Calculated properties

Within r2SCAN, NiAl2TiO6 (R3) (along: 0 0 1) is found to have an ideal tensile strength σ<sub>ideal</sub> of 37.6 GPa and a tensile strain at maximum stress of 14 %.